Relaxed structures from a DFT study of these cases, among others:
- a bilayer of PtSSe (S-Pt-Se from the bottom) on ZrS2 in AbC AcB stacking; sites lettered from the bottom, anions in capitals, strained to a common lattice
- a bilayer of PtSSe (S-Pt-Se from the bottom) on ZrS2 in AbC BaC stacking; sites lettered from the bottom, anions in capitals, strained to a common lattice
- a bilayer of PtSSe (S-Pt-Se from the bottom) on ZrS2 midway between AbC AcB and AbC BaC stacking; sites lettered from the bottom, anions in capitals, strained to a common lattice
- a bilayer of PtSSe (S-Pt-Se from the bottom) on ZrS2 in AbC CbA stacking; sites lettered from the bottom, anions in capitals, strained to a common lattice
- a bilayer of PtSSe (S-Pt-Se from the bottom) on ZrS2 sliding from AbC AcB to AbC BaC stacking; sites lettered from the bottom, anions in capitals, strained to a common lattice
- a bilayer of PtSSe (S-Pt-Se from the bottom) on ZrS2 with its upper layer shifted 1/6 of the cell's long diagonal from AbC CbA stacking; sites lettered from the bottom, anions in capitals, strained to a common lattice
- a bilayer of PtSSe (S-Pt-Se from the bottom) on ZrS2 with its upper layer shifted 5/12 of the cell's long diagonal from AbC CbA stacking; sites lettered from the bottom, anions in capitals, strained to a common lattice
- a bilayer of PtSSe (S-Pt-Se from the bottom) on ZrS2 with its upper layer shifted 7/12 of the cell's long diagonal from AbC CbA stacking; sites lettered from the bottom, anions in capitals, strained to a common lattice

They can include metastable forms, forms that only their symmetry keeps from distorting, and reference structures, such as a clean host or a free molecule. Many lattices were held, and may come from another functional.

A free-standing sheet (1 Pt, 3 S, 1 Se and 1 Zr atoms), relaxed in r2SCAN+rVV10:
6
Lattice="3.152 -1.8198 0 3.152 1.8198 0 0 0 23" pbc="T T F"
S 0 0 6.973
Zr 2.101 0 8.433
S 4.203 0 9.891
S 4.203 0 13.486
Pt 2.101 0 14.695
Se 0 0 16.027

A free-standing sheet (1 Pt, 3 S, 1 Se and 1 Zr atoms), relaxed in r2SCAN+rVV10 with the layers' lateral shift held:
6
Lattice="3.152 -1.8198 0 3.152 1.8198 0 0 0 23" pbc="T T F"
S 0.001 0 7.108
Zr 2.104 0 8.568
S 4.199 0 10.027
S 5.256 0 13.351
Pt 3.151 0 14.56
Se 1.049 0 15.892

A free-standing sheet (1 Pt, 3 S, 1 Se and 1 Zr atoms), relaxed in r2SCAN+rVV10:
6
Lattice="3.152 -1.8198 0 3.152 1.8198 0 0 0 23" pbc="T T F"
S 0 0 7.277
Zr 2.101 0 8.736
S 4.203 0 10.197
S 0 0 13.182
Pt 4.203 0 14.39
Se 2.101 0 15.723

A free-standing sheet (1 Pt, 3 S, 1 Se and 1 Zr atoms), relaxed in r2SCAN+rVV10 with the layers' lateral shift held:
6
Lattice="3.152 -1.8198 0 3.152 1.8198 0 0 0 23" pbc="T T F"
S 6.303 0 7.249
Zr 2.101 0 8.708
S 4.204 0 10.169
S 0.524 0 13.21
Pt 4.728 0 14.417
Se 2.628 0 15.75

A free-standing sheet (1 Pt, 3 S, 1 Se and 1 Zr atoms), relaxed in r2SCAN+rVV10 with the layers' lateral shift held:
6
Lattice="3.152 -1.8198 0 3.152 1.8198 0 0 0 23" pbc="T T F"
S 0 0 7.221
Zr 2.102 0 8.681
S 4.203 0 10.141
S 1.051 0 13.238
Pt 5.253 0 14.445
Se 3.152 0 15.778

A free-standing sheet (1 Pt, 3 S, 1 Se and 1 Zr atoms), relaxed in r2SCAN+rVV10 with the layers' lateral shift held:
6
Lattice="3.152 -1.8198 0 3.152 1.8198 0 0 0 23" pbc="T T F"
S 0 0 7.241
Zr 2.103 0 8.7
S 4.201 0 10.16
S 1.578 0 13.219
Pt 5.777 0 14.425
Se 3.677 0 15.759

A free-standing sheet (1 Pt, 3 S, 1 Se and 1 Zr atoms), relaxed in r2SCAN+rVV10:
6
Lattice="3.152 -1.8198 0 3.152 1.8198 0 0 0 23" pbc="T T F"
S 0 0 7.272
Zr 2.101 0 8.73
S 4.203 0 10.191
S 2.101 0 13.189
Pt 0 0 14.394
Se 4.203 0 15.728

A free-standing sheet (1 Pt, 3 S, 1 Se and 1 Zr atoms), relaxed in r2SCAN+rVV10 with the layers' lateral shift held:
6
Lattice="3.152 -1.8198 0 3.152 1.8198 0 0 0 23" pbc="T T F"
S 6.303 0 7.102
Zr 2.099 0 8.562
S 4.206 0 10.021
S 3.149 0 13.357
Pt 1.053 0 14.565
Se 5.255 0 15.898

A free-standing sheet (1 Pt, 3 S, 1 Se and 1 Zr atoms), relaxed in rev-vdW-DF2:
6
Lattice="3.1549 -1.8215 0 3.1549 1.8215 0 0 0 23" pbc="T T F"
S 0 0 7.007
Zr 2.103 0 8.473
S 4.206 0 9.937
S 4.206 0 13.424
Pt 2.103 0 14.641
Se 0 0 15.992

A free-standing sheet (1 Pt, 3 S, 1 Se and 1 Zr atoms), relaxed in rev-vdW-DF2 with the layers' lateral shift held:
6
Lattice="3.1549 -1.8215 0 3.1549 1.8215 0 0 0 23" pbc="T T F"
S 0.001 0 7.133
Zr 2.106 0 8.597
S 4.203 0 10.063
S 5.261 0 13.299
Pt 3.153 0 14.516
Se 1.05 0 15.867

A free-standing sheet (1 Pt, 3 S, 1 Se and 1 Zr atoms), relaxed in rev-vdW-DF2:
6
Lattice="3.1549 -1.8215 0 3.1549 1.8215 0 0 0 23" pbc="T T F"
S 0 0 7.296
Zr 2.103 0 8.76
S 4.206 0 10.228
S 0 0 13.135
Pt 4.206 0 14.352
Se 2.103 0 15.704

A free-standing sheet (1 Pt, 3 S, 1 Se and 1 Zr atoms), relaxed in rev-vdW-DF2 with the layers' lateral shift held:
6
Lattice="3.1549 -1.8215 0 3.1549 1.8215 0 0 0 23" pbc="T T F"
S 6.309 0 7.27
Zr 2.103 0 8.734
S 4.208 0 10.202
S 0.525 0 13.162
Pt 4.732 0 14.378
Se 2.63 0 15.73

A free-standing sheet (1 Pt, 3 S, 1 Se and 1 Zr atoms), relaxed in rev-vdW-DF2 with the layers' lateral shift held:
6
Lattice="3.1549 -1.8215 0 3.1549 1.8215 0 0 0 23" pbc="T T F"
S 0 0 7.247
Zr 2.104 0 8.711
S 4.206 0 10.178
S 1.052 0 13.185
Pt 5.257 0 14.401
Se 3.155 0 15.753

A free-standing sheet (1 Pt, 3 S, 1 Se and 1 Zr atoms), relaxed in rev-vdW-DF2 with the layers' lateral shift held:
6
Lattice="3.1549 -1.8215 0 3.1549 1.8215 0 0 0 23" pbc="T T F"
S 0 0 7.27
Zr 2.105 0 8.733
S 4.204 0 10.2
S 1.579 0 13.164
Pt 5.783 0 14.378
Se 3.68 0 15.73

A free-standing sheet (1 Pt, 3 S, 1 Se and 1 Zr atoms), relaxed in rev-vdW-DF2:
6
Lattice="3.1549 -1.8215 0 3.1549 1.8215 0 0 0 23" pbc="T T F"
S 0 0 7.3
Zr 2.103 0 8.763
S 4.206 0 10.231
S 2.103 0 13.134
Pt 0 0 14.347
Se 4.206 0 15.7

A free-standing sheet (1 Pt, 3 S, 1 Se and 1 Zr atoms), relaxed in rev-vdW-DF2 with the layers' lateral shift held:
6
Lattice="3.1549 -1.8215 0 3.1549 1.8215 0 0 0 23" pbc="T T F"
S 0 0 7.129
Zr 2.1 0 8.593
S 4.21 0 10.059
S 3.152 0 13.303
Pt 1.054 0 14.52
Se 5.259 0 15.871

A free-standing sheet (1 Pt, 3 S, 1 Se and 1 Zr atoms), relaxed in optB86b-vdW:
6
Lattice="3.1516 -1.8196 0 3.1516 1.8196 0 0 0 23" pbc="T T F"
S 0 0 7.003
Zr 2.101 0 8.47
S 4.202 0 9.935
S 4.202 0 13.426
Pt 2.101 0 14.644
Se 0 0 15.996

A free-standing sheet (1 Pt, 3 S, 1 Se and 1 Zr atoms), relaxed in optB86b-vdW with the layers' lateral shift held:
6
Lattice="3.1516 -1.8196 0 3.1516 1.8196 0 0 0 23" pbc="T T F"
S 0.001 0 7.127
Zr 2.103 0 8.593
S 4.199 0 10.06
S 5.256 0 13.302
Pt 3.15 0 14.52
Se 1.049 0 15.873

A free-standing sheet (1 Pt, 3 S, 1 Se and 1 Zr atoms), relaxed in optB86b-vdW:
6
Lattice="3.1516 -1.8196 0 3.1516 1.8196 0 0 0 23" pbc="T T F"
S 0 0 7.289
Zr 2.101 0 8.754
S 4.202 0 10.224
S 0 0 13.139
Pt 4.202 0 14.358
Se 2.101 0 15.71

A free-standing sheet (1 Pt, 3 S, 1 Se and 1 Zr atoms), relaxed in optB86b-vdW with the layers' lateral shift held:
6
Lattice="3.1516 -1.8196 0 3.1516 1.8196 0 0 0 23" pbc="T T F"
S 6.302 0 7.263
Zr 2.101 0 8.728
S 4.203 0 10.198
S 0.524 0 13.166
Pt 4.728 0 14.384
Se 2.627 0 15.737

A free-standing sheet (1 Pt, 3 S, 1 Se and 1 Zr atoms), relaxed in optB86b-vdW with the layers' lateral shift held:
6
Lattice="3.1516 -1.8196 0 3.1516 1.8196 0 0 0 23" pbc="T T F"
S 0 0 7.24
Zr 2.102 0 8.705
S 4.202 0 10.174
S 1.051 0 13.189
Pt 5.252 0 14.406
Se 3.152 0 15.76

A free-standing sheet (1 Pt, 3 S, 1 Se and 1 Zr atoms), relaxed in optB86b-vdW with the layers' lateral shift held:
6
Lattice="3.1516 -1.8196 0 3.1516 1.8196 0 0 0 23" pbc="T T F"
S 0 0 7.262
Zr 2.103 0 8.727
S 4.2 0 10.196
S 1.577 0 13.168
Pt 5.777 0 14.384
Se 3.677 0 15.738

A free-standing sheet (1 Pt, 3 S, 1 Se and 1 Zr atoms), relaxed in optB86b-vdW:
6
Lattice="3.1516 -1.8196 0 3.1516 1.8196 0 0 0 23" pbc="T T F"
S 0 0 7.291
Zr 2.101 0 8.756
S 4.202 0 10.225
S 2.101 0 13.14
Pt 0 0 14.354
Se 4.202 0 15.709

A free-standing sheet (1 Pt, 3 S, 1 Se and 1 Zr atoms), relaxed in optB86b-vdW with the layers' lateral shift held:
6
Lattice="3.1516 -1.8196 0 3.1516 1.8196 0 0 0 23" pbc="T T F"
S -0.001 0 7.123
Zr 2.098 0 8.589
S 4.206 0 10.056
S 3.148 0 13.306
Pt 1.053 0 14.524
Se 5.254 0 15.876

A free-standing sheet (1 Pt, 3 S, 1 Se and 1 Zr atoms), relaxed in LDA:
6
Lattice="3.1189 -1.8007 0 3.1189 1.8007 0 0 0 23" pbc="T T F"
S 0 0 7.101
Zr 2.079 0 8.55
S 4.159 0 9.999
S 4.159 0 13.387
Pt 2.079 0 14.574
Se 0 0 15.898

A free-standing sheet (1 Pt, 3 S, 1 Se and 1 Zr atoms), relaxed in LDA with the layers' lateral shift held:
6
Lattice="3.1189 -1.8007 0 3.1189 1.8007 0 0 0 23" pbc="T T F"
S 0 0 7.233
Zr 2.08 0 8.681
S 4.157 0 10.132
S 5.2 0 13.255
Pt 3.117 0 14.442
Se 1.039 0 15.767

A free-standing sheet (1 Pt, 3 S, 1 Se and 1 Zr atoms), relaxed in LDA:
6
Lattice="3.1189 -1.8007 0 3.1189 1.8007 0 0 0 23" pbc="T T F"
S 0 0 7.404
Zr 2.079 0 8.85
S 4.159 0 10.306
S 0 0 13.082
Pt 4.159 0 14.271
Se 2.079 0 15.596

A free-standing sheet (1 Pt, 3 S, 1 Se and 1 Zr atoms), relaxed in LDA with the layers' lateral shift held:
6
Lattice="3.1189 -1.8007 0 3.1189 1.8007 0 0 0 23" pbc="T T F"
S -0.001 0 7.376
Zr 2.079 0 8.823
S 4.159 0 10.278
S 0.519 0 13.11
Pt 4.679 0 14.298
Se 2.6 0 15.623

A free-standing sheet (1 Pt, 3 S, 1 Se and 1 Zr atoms), relaxed in LDA with the layers' lateral shift held:
6
Lattice="3.1189 -1.8007 0 3.1189 1.8007 0 0 0 23" pbc="T T F"
S 0 0 7.354
Zr 2.08 0 8.8
S 4.158 0 10.255
S 1.04 0 13.133
Pt 5.197 0 14.32
Se 3.12 0 15.646

A free-standing sheet (1 Pt, 3 S, 1 Se and 1 Zr atoms), relaxed in LDA with the layers' lateral shift held:
6
Lattice="3.1189 -1.8007 0 3.1189 1.8007 0 0 0 23" pbc="T T F"
S 6.237 0 7.378
Zr 2.082 0 8.824
S 4.156 0 10.278
S 1.561 0 13.11
Pt 5.717 0 14.296
Se 3.639 0 15.622

A free-standing sheet (1 Pt, 3 S, 1 Se and 1 Zr atoms), relaxed in LDA:
6
Lattice="3.1189 -1.8007 0 3.1189 1.8007 0 0 0 23" pbc="T T F"
S 0 0 7.414
Zr 2.079 0 8.859
S 4.159 0 10.314
S 2.079 0 13.075
Pt 0 0 14.26
Se 4.159 0 15.587

A free-standing sheet (1 Pt, 3 S, 1 Se and 1 Zr atoms), relaxed in LDA with the layers' lateral shift held:
6
Lattice="3.1189 -1.8007 0 3.1189 1.8007 0 0 0 23" pbc="T T F"
S 0 0 7.226
Zr 2.077 0 8.674
S 4.16 0 10.124
S 3.117 0 13.262
Pt 1.042 0 14.449
Se 5.198 0 15.774

A free-standing sheet (1 Pt, 3 S, 1 Se and 1 Zr atoms), relaxed in r2SCAN+rVV10 with the layers' lateral shift held:
6
Lattice="3.152 -1.8198 0 3.152 1.8198 0 0 0 23" pbc="T T F"
S 3.152 1.818 7.173
Zr 2.102 -0.002 8.633
S 4.203 0.004 10.092
S 1.051 0.451 13.286
Pt 5.253 0.457 14.494
Se 3.152 0.457 15.827
